Formula  Space group  Case  Theory  Remark  Result
ordered Hf0.5Zr0.5GeO4  I-4  (001) plane strained biaxially by -0.75%  DFT (PBEsol)  -  a-axis length 4.823 angstrom; lattice constant c 10.57 angstrom; ρ_calc 7.332 g cm⁻³; average distance from each atom to its closest neighbor 1.832 angstrom; distance from hafnium to the closest atom in its first coordination shell 2.112 angstrom; largest Hf–ligand distance in the first coordination shell 2.249 angstrom
hcp Ag  P63/mmc  -1% uniaxial strain along [0001]  DFT (PBE)  -  mean transverse strain ε_trans 0.306 %
MoNb  R-3m  -  PET-OMat-S (machine-learned potential)  without LO-TO splitting  highest optical phonon frequency at Γ 206 1/cm
Ga3In3S2Se4  Cm  -3% strain along the [100] axis, no transverse cell relaxation  r²SCAN+D3(BJ)  -  hole effective mass (harmonic mean over directions) 0.285 m_0; total energy per atom referenced to zero strain 2.750 meV atom⁻¹; uniaxial stress (+ tensile, − compressive) -1.070 GPa
CrN2Zr  P4/mmm  -  DFT (PBEsol)  -  ρ_calc 6.743 g cm⁻³; average distance from each atom to its closest neighbor 2.177 angstrom; a-axis length 3.112 angstrom; lattice constant c 4.355 angstrom; average Cr-site bond length (6 nearest neighbors) 2.193 angstrom
Ca3In2  P4/mbm  -  r2SCAN meta-GGA  -  lowest optical-branch frequency at the BZ center (negative for an imaginary mode) 66.38 1/cm
ordered In0.75Ga0.25Te  P3m1  -  r²SCAN+D3(BJ)  -  Hill shear modulus 14.09 GPa; Young's modulus (Voigt–Reuss–Hill average) 34.98 GPa; C11 61.02 GPa; C12 18.33 GPa; C13 9.47 GPa
ordered Cd0.5Zn0.5Se  R3m  -  DFT (PBEsol)  -  atomic volume 25.1 Å^3/atom
N5Sc4Y  R-3m  (10-10) plane strained biaxially by -1.6%  DFT (PBEsol)  -  a-axis length 3.222 angstrom; lattice constant c 38.75 angstrom; ρ_calc 4.905 g cm⁻³; average distance from each atom to its closest neighbor 2.236 angstrom; distance from yttrium to the closest atom in its first coordination shell 2.332 angstrom; largest Y–ligand distance in the first coordination shell 2.346 angstrom
antimony trisulfide  -  two-dimensional crystal  LAK  -  electron affinity 3.99 eV
Al2LuO6Sc  R3  -  DFT (PBEsol)  doubtful  hole effective mass (harmonic mean over directions) 0.982 m_0
ZrHfO4  P-4m2  -2% biaxial strain in the (001) plane  DFT (PBEsol)  -  a-axis length 3.498 angstrom; lattice constant c 5.204 angstrom; ρ_calc 8.704 g cm⁻³; average distance from each atom to its closest neighbor 2.047 angstrom; distance from oxygen to the closest atom in its first coordination shell 2.041 angstrom; largest O–ligand distance in the first coordination shell 2.053 angstrom